According to r²SCAN + T-matrix and Boltzmann transport, the C_As defect in zinc-blende boron monoarsenide ([defect] = 1×10²⁰ cm⁻³, q = -1, ignoring scattering from mobile carriers) (remark: this method missed its lab check on dopants that give free carriers) has an average phonon-defect relaxation rate 1/τ at 1.5 THz, force-constant change only of 0.014 ns⁻¹, an average phonon-defect relaxation rate 1/τ at 2 THz, force-constant change only of 0.056 ns⁻¹, an average phonon-defect relaxation rate 1/τ at 3 THz, force-constant change only of 0.53 ns⁻¹, an average phonon-defect relaxation rate 1/τ at 4 THz, force-constant change only of 3.1 ns⁻¹, an average phonon-defect relaxation rate 1/τ at 6 THz, force-constant change only of 21 ns⁻¹ and an average phonon-defect relaxation rate 1/τ at 8 THz, force-constant change only of 40 ns⁻¹. At the DFT-HSE06 level, the Ta_i defect in diamond-cubic germanium (Fd-3m, no. 227) (remark: an unsure finite-size correction; a lower state may be missing; spin-orbit coupling matters here, and is left out; less sure for a partly filled d or f shell; a charge may not be stable; this method missed its lab check) shows a (2+/1+) charge transition level above the VBM of 0.20 eV and a (2+/1+) charge transition level below the CBM of 0.56 eV. At the HSE06-D3(BJ)//r²SCAN+rVV10 level, the reaction O-[C5H15N2Si]* + MoO2Cl2 → O-MoOCl2(O[C5H15N2Si])* at a full inhibitor layer of tris(dimethylamino)(methyl)silane (bound by SiMe(NMe2)3 + H* → SiC5H15N2* + C2H7N; 1.4 per nm²) on amorphous SiO2 with 4.1 OH per nm² (1.45 nm² cell) (remark: not checked against measurements; one patch of a glass that a learned potential made; other bonds change too; the slab has a lower form) shows a reaction energy to the adsorbed products, relative to the separated reactants of -0.84 eV. At the HSE06-D3//r²SCAN+rVV10 level, O3 adsorption on Si0.5Ge0.5(100), each dimer OH-terminated at Si and H-terminated at Ge, in an alternating (zigzag) arrangement along the row (coverage 0.82 per nm², reacted: split into 3 × O (on Si), 2 O-O bonds opened) (remark: not checked against measurements; one random arrangement of the alloy; other products may be lower) shows a reactive adsorption energy from the gas (negative if exothermic) of -12.48 eV.